DFT results

Sc-terminated ScSi(010) with S at the transition state for inward diffusion (axes c < a < b, 1.7 S atoms/nm², between its most stable site up to 2.15 Å deep and that 2.15 to 4.3 Å deep) was studied in rev-vdW-DF2 (remark: a whole plane shifted sideways, so it may depend on the slab's size; the saddle leads to a state with a displaced host atom), where its S vibrational frequency (lower of two transverse modes, frozen lattice) equals 332 cm^-1 and its upper transverse-mode frequency of sulfur in the rigid-lattice approximation equals 337 cm^-1.